Computed values

| compound | case | method | remark | result |
|---|---|---|---|---|
| bare rhodium (111) substrate | band of the Al-Cl stretch of Cl bonded to Al (one mode per cell) at the reacting site after the step AlCl3 → AlCl2* + Cl*, 1.0 nm² supercell | rev-vdW-DF2 | not checked against measurements; the product may have lower forms | infrared intensity (per cell, field normal to the surface) 48 km/mol |
| (0001) face of beta-Si3N4 carrying 6.0 NH2 sites and 6.0 NH sites per nm² | band of the scissor of NH2 bonded to Hf (2 modes per cell) at the reacting site after the step N-Hf(NH2)(NEtMe)2* + NH3 → N-Hf(NH2)2(NEtMe)* + HNEtMe (earlier: Hf(NEtMe)4 binds at N-H and loses NEtMe as HNEtMe, then NH3 replaces the grafted group's NEtMe with NH2, releasing HNEtMe), 1.5 nm² supercell | r²SCAN+rVV10 | not checked against measurements; the product may have lower forms | infrared intensity (per cell, field normal to the surface) 25 km/mol |
| (101) surface of α-cristobalite SiO2 with 4.9 Q³ silanols/nm² | band of the Hf-O stretch of OH bonded to Hf (the 3rd highest in wavenumber of 3 such; 2 modes per cell) at the reacting site after the step O-HfCl(OH)2* + H2O → O-Hf(OH)3* + HCl (earlier: HfCl4 binds at O-H and loses Cl as HCl, then H2O replaces the grafted group's Cl with OH, releasing HCl (twice)), 1.6 nm² supercell | r²SCAN+rVV10 | not checked against measurements; the product may have lower forms; less sure, as it couples to atoms that were held | infrared intensity (per cell, field normal to the surface) 20 km/mol |
| bare tungsten (110) substrate | band of the up-and-down vibration of H bonded to three W (mixed with the in-plane vibration of H bonded to three W; one mode per cell) at the reacting site after the step EtSH → SEt* + H* (EtSH dissociates at a bond to H), 1.1 nm² supercell | rev-vdW-DF2 | not checked against measurements; the product may have lower forms | infrared intensity (per cell, field normal to the surface) 0.0 km/mol |
| amorphous Si2N2O surface terminated with 1.7 NH2, 3.4 OH and 3.4 NH groups per nm² | band of the antisymmetric Si-N stretch of NH bonded to two Si (mixed with the Si-N stretch of NH2 bonded to Si; 3 modes per cell), 1.2 nm² supercell | GGA-PBEsol | not checked against measurements; one small patch, and a learned potential made the glass | infrared intensity (per cell, field normal to the surface) 54 km/mol |
| amorphous InGaZnO4 with 6.9 OH/nm² | band of the Ga-O stretch of O bonded to Ga and W (mixed with the W-O stretch of O bonded to Ga and W; one mode per cell) at the reacting site after the step O-WF5* + H2O → O-WF4(OH)* + HF (earlier: WF6 binds at O-H and loses F as HF), 1.2 nm² supercell | rev-vdW-DF2 | not checked against measurements; one small patch, and a learned potential made the glass; the product may have lower forms; less sure, as it couples to atoms that were held | infrared intensity (per cell, field normal to the surface) 14 km/mol |
| bare molybdenum (110) substrate | band of the in-plane vibration of H bonded to three Mo (mixed with the up-and-down vibration of H bonded to three Mo; 2 modes per cell) at the reacting site after the step OH* → O* + H* (earlier: OH is adsorbed alone), 1.1 nm² supercell | rev-vdW-DF2 | not checked against measurements; the product may have lower forms | infrared intensity (per cell, field normal to the surface) 0.3 km/mol |
| (111) face of silicon with one CH3 grafted onto each outermost silicon atom | band of the symmetric C-H stretch of CH3 bonded to Si (9 modes per cell), 1.2 nm² supercell | rev-vdW-DF2 | not checked against measurements | infrared intensity (per cell, field normal to the surface) 26 km/mol |
| Ir(111), with a quarter layer of O in fcc hollows (2×2) | band of the bend of OH bonded to two Ir (mixed with the skeletal bend at CH bonded to two C and Ru; the lower in wavenumber of 2 such; one mode per cell) at the reacting site after the step Ru(EtCp)2 → C14H17Ru* + H* (Ru(EtCp)2 dissociates at a C-H bond of an ethyl's CH3), 1.0 nm² cell | GGA-PBEsol | not checked against measurements; the product may have lower forms | infrared intensity (per cell, field normal to the surface) 0.3 km/mol |
| hydroxylated monoclinic HfO2(-111), with 2.3 terminal OH and 2.3 bridging OH per nm² | band of the bend of OH bonded to Hf (one mode per cell) at the reacting site before the step O-H* + TaCl5 → O-TaCl4* + HCl, 1.3 nm² cell | GGA-PBEsol | not checked against measurements; rough, from few k-points | infrared intensity (per cell, summed over both in-plane directions) 75 km/mol |
| AlN(10-10) fully covered with Al–NH2 and N–H groups (one adsorbate per top-layer Al or N) | band of the bend of NH bonded to three Al (mixed with the Mo-O stretch of O bonded to Mo; the lower in wavenumber of 2 such; one mode per cell) at the reacting site after the step N-H* + MoO2Cl2 → N-MoO2Cl* + HCl, 0.9 nm² supercell | GGA-PBEsol | not checked against measurements; the product may have lower forms; rough, from few k-points | infrared intensity (per cell, summed over both in-plane directions) 170 km/mol |
| hydroxyl-terminated α-Al2O3(0001) (15.3 μ-OH/nm²) | band of the symmetric Mo-O stretch of O bonded to two Al and Mo (mixed with the skeletal bend at Al bonded to six O; bend of OH bonded to two Al; one mode per cell) at the reacting site before the step O-H* + (O)2MoF4* → (O)3MoF3* + HF (earlier: MoF6 binds at O-H and loses F as HF, then the grafted group loses F as HF to another O-H), 1.4 nm² supercell | rev-vdW-DF2 | not checked against measurements | infrared intensity (per cell, field normal to the surface) 72 km/mol |
| clean germanium (100) surface with p(2×2) dimer buckling | band of the umbrella of CH3 bonded to C (mixed with the wag of CH2 bonded to C and N; 4 modes per cell) at the reacting site after the step Hf(NEtMe)4 → Hf(NEtMe)3* + NEtMe*, 1.3 nm² supercell | GGA-PBEsol | not checked against measurements; another conformer than in r2SCAN+rVV10; the product may have lower forms; rough, from few k-points | infrared intensity (per cell, summed over both in-plane directions) 110 km/mol |
| bare ruthenium (0001) substrate | band of the C-H stretch of CH3 bonded to N (the 5th highest in wavenumber of 5 such; one mode per cell) at the reacting site after the step Hf(NMe2)4 → Hf(NMe2)3* + NMe2*, 1.0 nm² supercell | r²SCAN+rVV10 | not checked against measurements; the product may have lower forms | infrared intensity (per cell, field normal to the surface) 0.7 km/mol |